{"compound": "rhombohedral ZnRh4Sc3(01-18) slab", "space_group": "No. 166", "method": "r2SCAN meta-GGA", "workfunction [eV]": 4.06}
{"compound": "MgSnO3", "space_group": "R3c", "method": "the study of doping limits (r2SCAN, against HSE06's band edges)", "p-type pinning energy relative to the VBM [eV]": 2.00, "n-type doping limit (E_CBM − EF) [eV]": -0.27}